vdW-DF-cx predicts that HfSnPt2Se8 (P2/m) (+1.2% uniaxial strain along [100]) has a strain energy of 0.915 meV per atom and an axial stress under uniaxial loading (tensile positive) of 1.040 GPa.
r²SCAN+SOC predicts that Li2AlIrO4 (P2/m) (+2% biaxial strain in the (100) plane) has a strain energy of 9.221 meV per atom and a mean in-plane stress (negative in compression) of 8.046 GPa.
WC predicts that BaNiF6 (R-3m) (+2% uniaxial strain along [1-100], other dimensions held) has a strain energy of 0.455 meV per atom and an axial stress under uniaxial loading (tensile positive) of 1.321 GPa.
r²SCAN+D3(BJ)-ATM predicts that rhombohedral Sb (+1% biaxial strain in the (11-20) plane) has a strain energy of 1.359 meV per atom and a mean in-plane stress (negative in compression) of 0.707 GPa.
r2SCAN gives ZnHfN2 (I-42d) (+2.4% biaxial strain in the (001) plane, other dimensions held) a strain energy of 14.51 meV per atom and a mean in-plane stress (negative in compression) of 6.849 GPa.
r²SCAN+D3(BJ) gives ZrS3 (P21/m) (+1.5% uniaxial strain along [010]) a strain energy of 2.113 meV per atom and an axial stress under uniaxial loading (tensile positive) of 2.144 GPa.
rev-vdW-DF2 predicts that ZrSSe (P3m1) (+1% biaxial strain in the (0001) plane) has a strain energy of 2.008 meV per atom and a mean in-plane stress (negative in compression) of 1.366 GPa.
PET-MAD-S 1.6+D3(BJ) (machine-learned potential) gives ordered RbAl0.25Ga0.75Si0.5Ge0.5 (Imm2) (+1.6% uniaxial strain along [001]) a strain energy of 2.264 meV per atom and an axial stress under uniaxial loading (tensile positive) of 1.511 GPa.
r2SCAN gives AlIn3N2PAs (P1) (-3% uniaxial strain along [001], other dimensions held) a strain energy of 9.595 meV per atom and an axial stress under uniaxial loading (tensile positive) of -5.471 GPa.
r2SCAN gives BaCa2SeO6 (R-3) (-2% biaxial strain in the (0001) plane) a strain energy of 9.081 meV per atom and a mean in-plane stress (negative in compression) of -5.251 GPa.
optB88-vdW gives ordered MgS0.5Se0.5 (R-3m) (-0.5% biaxial strain in the (0001) plane) a strain energy of 0.426 meV per atom and a mean in-plane stress (negative in compression) of -0.716 GPa.
PET-OMat-S (machine-learned potential) gives Mn3Co4Ge (I4/mmm) (+0.8% biaxial strain in the (100) plane) a strain energy of 1.755 meV per atom and a mean in-plane stress (negative in compression) of 2.992 GPa.
PET-MAD-S 1.6 (machine-learned potential) predicts that Al2B3N5 (I-4m2) (+1% biaxial strain in the (100) plane) has a strain energy of 3.371 meV per atom and a mean in-plane stress (negative in compression) of 7.113 GPa.
r2SCAN gives ordered Mg0.75Zn0.25O (Pmmm) (-1.2% biaxial strain in the (001) plane) a strain energy of 3.505 meV per atom and a mean in-plane stress (negative in compression) of -4.816 GPa.
r2SCAN predicts that ordered Mg0.5Zn0.5O (I41/amd) (-2.25% biaxial strain in the (001) plane, other dimensions held) has a strain energy of 13.80 meV per atom and a mean in-plane stress (negative in compression) of -10.87 GPa.
PBEsol predicts that ZrO2 (P42/nmc) (-2% uniaxial strain along [001]) has a strain energy of 4.367 meV per atom and an axial stress under uniaxial loading (tensile positive) of -6.509 GPa.
PET-OMat-S (machine-learned potential) predicts that AgAuAl2O4 (P-6m2) (+3% uniaxial strain along [0001], other dimensions held) has a strain energy of 13.24 meV per atom and an axial stress under uniaxial loading (tensile positive) of 11.72 GPa.
PBEsol gives FrCs3Br4 (Cmmm) (-0.75% biaxial strain in the (010) plane) a strain energy of 0.562 meV per atom and a mean in-plane stress (negative in compression) of -0.260 GPa.
r2SCAN gives AgTaO3 (C2/m) (+1.6% biaxial strain in the (010) plane) a strain energy of 4.227 meV per atom and a mean in-plane stress (negative in compression) of 2.921 GPa.
HSE06 predicts that HfCu2 (P6/mmm) (+0.75% biaxial strain in the (0001) plane) (remark: doubtful) has a strain energy of 1.471 meV per atom.
PET-MAD-S 1.6+D3(BJ) (machine-learned potential) gives Au2BrI (P-421m) (-1% uniaxial strain along [110]) a strain energy of 0.176 meV per atom and an axial stress under uniaxial loading (tensile positive) of -0.197 GPa.
GFN1-xTB (tight binding) gives Ga3AlN4 (I-42m) (-4.5% uniaxial strain along [001], other dimensions held) a strain energy of 12.39 meV per atom and an axial stress under uniaxial loading (tensile positive) of -7.079 GPa.
LDA gives ordered Sn0.125Si0.875 (R3) (+4.5% biaxial strain in the (0001) plane, other dimensions held) a strain energy of 41.86 meV per atom and a mean in-plane stress (negative in compression) of 7.134 GPa.
PBEsol gives ordered In0.5Al0.5S0.5Te0.5 (Pm) (+1% biaxial strain in the (001) plane, other dimensions held) a strain energy of 0.882 meV per atom and a mean in-plane stress (negative in compression) of 0.547 GPa.